First-principles data

* amorphous multicomponent oxide with In, Ga and Zn cations in a mole ratio of 4:2:3, 24 Zn atoms, defect-free, quenched sample 5: r²SCAN (remark: not checked against measurements; a learned potential made the glass) mean initial-state Zn 1s binding-energy shift (of the 19 bonded to 4 O, relative to the mean of all) 0.08 eV, mean initial-state Zn 1s binding-energy shift (of the 5 bonded to 5 O, relative to the mean of all) -0.32 eV
* ion-pair production in the gas phase (e + S(OH)2 → S(OH)⁺ + OH⁻ + e): ωB97M-V//ωB97X-D3(BJ) (remark: not checked against measurements) thermochemical threshold energy at 0 K 10.89 eV
* bare W(110), reaction SiH3(NiPr2) → SiH2(NiPr2)* + H* (SiH3(NiPr2) = (diisopropylamino)silane) at a full inhibitor layer of butanethiol (bound by BuSH → C4H9* + S* + ½ H2; 2.7 per nm²), less one molecule per cell,, 1.48 nm² cell: rev-vdW-DF2//r2SCAN+rVV10 (remark: not checked against measurements) reaction energy (from the separated reactants to the adsorbed products) -2.83 eV
* 4H-carborundum, Nb substitutional on C, 4H polytype, quasi-cubic (k) C site, charge +1, Nb relaxed off the site: HSE06 (partly with r2SCAN force constants) + T-matrix (remark: not checked against measurements; the defect's scattering is probably a little low; a weak resonance can come from the cell's size; from a small supercell, whose images affect the defect strongly) resonant phonon-scattering frequency 4.2 THz
* the reactant complex of the gas-phase abstraction AlH(CH3)2 + H → AlH(CH2)(CH3) + H2, doublet: ωB97X-D3(BJ) entropy at 298 K and 1 bar relative to the separated reactants -108.7 J/(mol K), Al-H distance (additional bond between the two reactants) 1.71 Å, Al-H Mayer bond order (additional bond between the two reactants) 0.62, H-H distance (additional bond between the two reactants) 1.32 Å, H-H Mayer bond order (additional bond between the two reactants) 0.21, total Hirshfeld charge on the first reactant's atoms 0.04 e
* polar o-ZrO2 co-doped on the cation sublattice with La (6.25%) and Ta (6.25%), stress-free, one quasi-random Zr28La2Ta2O64 cell, uniform polarization reversal through the tetragonal structure: r2SCAN+rVV10 (remark: not checked against measurements; probably an upper bound) switching barrier 31.0 meV per formula unit
* the reaction Cu(dmap)2* → Cu(CH3N(CH3)CH2C(CH3)O)(dmap)* + H* on Al-terminated θ-CuAl2(001) precovered with 1.6 dmap per nm², 1.83 nm² cell, dmap: 1-dimethylamino-2-propoxide: r2SCAN+rVV10//rev-vdW-DF2 (remark: the same calculation in rev-vdW-DF2 missed its lab check on clean surfaces' barriers; the layer rearranges into a higher form than its reference, and a lower one may exist; it binds differently on the clean surface) energy of the transition state less that on the clean surface, both relative to the gas 1.28 eV
* Si dangling bond back-bonded to three O atoms near the SiO2/Si(110) interface, 4.3 Å into the amorphous SiO2 from interface 2, total charge 0, reaction: Si• + H2 → Si-H + H: HISS (remark: one path at one site in one model; the same calculation in HSE06 missed its lab check) energy of the transition state relative to the neutral dangling bond alone and H2 in the gas 0.58 eV, reaction energy from separated reactants to separated products 0.20 eV
* t-HfO2:La (P42/nmc) with 6.25% La on the cation sublattice and 1.56% charge-compensating V_O on the O sublattice, clamped to the polar phase's (111) plane at -3% biaxial strain, in its own lowest orientation, one quasi-random Hf30La2O63 cell: r²SCAN (remark: not checked against measurements; the tetragonal cell is distorted, and is tetragonal only on average) mean optical permittivity 4.71
* H atom loss from gaseous WH3 to form WH2: CCSD(T)//ωB97X-D3(BJ) (remark: not checked against measurements) bond dissociation energy at 0 K 2.87 eV
* reaction Al(N(CH3)2)(CH3)2* → Al(N(CH3)2)(CH3)* + CH3* on Mo(321): r2SCAN+rVV10//rev-vdW-DF2 (remark: this method puts whole depositions too far uphill) reaction energy (each species adsorbed separately) -0.67 eV
* amorphous multicomponent oxide with In, Ga and Zn cations in a mole ratio of 5:1:3, O atom (bonded to 2 In and 2 Zn; 3.62 Å from the defect) at interstitial H (charge +1; as a hydroxyl; nearest metals Zn at 2.3 Å, In at 2.6 Å, In at 2.7 Å, In at 2.8 Å and In at 2.9 Å): r²SCAN (remark: such values missed their lab check; a learned potential made the glass) quadrupole coupling C_Q of ¹⁷O 2.26 MHz, field-gradient asymmetry η 0.35
* gaseous YCp2(NMe2): PBE0-D3(BJ) shortest Y-C distance (centre to ligand) 2.635 Å, longest Y-C distance (centre to ligand) 2.653 Å, Y-N distance (centre to ligand) 2.178 Å, intrinsic atomic orbital charge on the central Y 1.26 e, Bader charge on the central Y 1.99 e
* aqueous conversion of [Pb(C2H7NO)(H2O)4]²⁺ (distorted pentagonal pyramidal, singlet, ligand bound by 1 alcohol OH and 1 amine N, protonated at coordinated alcohol O) to [Pb(C2H7NO)(H2O)3]²⁺ (square pyramidal, singlet, ligand bound by 1 alcohol OH and 1 amine N, protonated at coordinated alcohol O), balanced by liquid water; ligand, in any protonation state: ethanolamine: r2SCAN-D4/SMD//B3LYP-D4 with no outer waters (remark: not checked against measurements) standard Gibbs energy change at 25 °C 0.6 kJ/mol
* gaseous MoCp(OH)2⁻, anion of: (cyclopentadienyl)dihydroxomolybdenum: ωB97M-V//ωB97X-D3(BJ) ground-state spin multiplicity 3
* rutile cell of 16 TiO2 formula units with 2 Ti replaced with Al and 1 O atom removed, lowest arrangement found, (101) film at -1% biaxial strain, space group P1, the ideal rutile cell's axes: PBEsol on r2SCAN+rVV10 geometries (remark: not checked against measurements; the rutile cell can't hold a distortion that may lower it; for one orientation of the dopants) mean Born effective charge of Al along a 3.92 e, mean Born effective charge of Al along b 3.91 e, mean Born effective charge of Al along c 3.47 e, mean Born effective charge of Ti along a 5.58 e, mean Born effective charge of Ti along b 5.54 e, mean Born effective charge of Ti along c 7.09 e
* vacuum-separated ZrO2 (100) slab containing 6 cation planes and constructed from the antipolar orthorhombic structure (space group Pbca), indexed on a 10.1 × 5.3 × 5.1 Å cell, with 1 × (O added as a peroxide) on each face per 27 Å² cell: r2SCAN+rVV10 (remark: not checked against measurements; rough) energy of a triplet state above the singlet 3.9 eV
* gas-phase reaction [GaCl2(SMe)]2 → 2 GaCl2(SMe): a collision-limit estimate on CCSD(T)//PBE0-D3(BJ) (remark: not checked against measurements) log10 of an upper bound on the high-pressure rate constant in s⁻¹ (200 °C) 2.7, log10 of an upper bound on the high-pressure rate constant in s⁻¹ (300 °C) 5.6, log10 of an upper bound on the high-pressure rate constant in s⁻¹ (400 °C) 7.7
* oxygen vacancy near the a-SiO2/a-InGaZnO4 interface (model 2), 3.4 Å into the amorphous InGaZnO4 from interface 2, at a site bonded to 1 Ga + 1 In + 1 Zn, Fermi level at the VBM of amorphous InGaZnO4, against O2 molecules: r²SCAN (remark: one site in one model; includes a wider rearrangement of the stack; a lower structure may be missing; not checked against measurements) formation energy (charge +2) 1.48 eV
* Ta(NH)Br4 on N-terminated ε-TaN(10-11): rev-vdW-DF2 (remark: this method missed its lab check) formation energy (against Ta(s), HBr(g), NH3(g) and H2(g)) -8.83 eV
* LaAuAl [Pnma], r2SCAN structure, axes b < c < a: HSE06 ballistic conductance per area (across the (111) plane) 0.417 ×10¹⁵ S/m²
* Pd3CdO4 [Pm-3n, No. 223], r2SCAN structure: r2SCAN+SOC (remark: it has a gap, or nearly one, in some functional, so may be no metal) ballistic conductance per area (across the (001) plane) 0.0583 ×10¹⁵ S/m², ballistic conductance per area (across the (110) plane) 0.0585 ×10¹⁵ S/m², ballistic conductance per area (across the (111) plane) 0.0592 ×10¹⁵ S/m²
* N on an outer site of S in free-standing monolayer TiS3: rev-vdW-DF2 most stable charge with Fermi level in mid gap -1 e
* first transition state in the aqueous cleavage of the Si-O bond of Si(OH)-O at a corner of the cage Si4O6, whose other corners bear H (a cluster model of SiO2) by OH⁻, 3 further explicit waters, etchant at 1 mol/L, associative path; at this point: Si-O forms and 2 H transfers: ωB97M-V/SMD//B3LYP-D4 Si-O Wiberg bond order (bond to the leaving group) 0.60, intrinsic atomic orbital charge on the central Si 1.87 e, intrinsic atomic orbital charge on the leaving O -1.02 e, Si-O Wiberg bond order (forming bond) 0.25